wurtzite GaN co-doped with Ca (16.7% of cation sites) and Nb (8.33% of cation sites), zero stress, one Ga₃₆Ca₈Nb₄N₄₈ special quasirandom structure (SQS) | DFT (LDA) (remark: not checked against measurements) | a 3.274 Å | c 5.227 Å
fourth transition state in the aqueous cleavage of the Si-N bond of Si(NH2)3-N(SiH3)2 (a cluster model of silicon nitride) by water (helped by NH3), 3 further explicit waters, etchant at 1 mol/L, associative path; at this point: H transfer | B3LYP-D4/C-PCM | Si(central)–N(leaving) bond length 1.972 Å | magnitude of the imaginary vibrational frequency 1162 cm^-1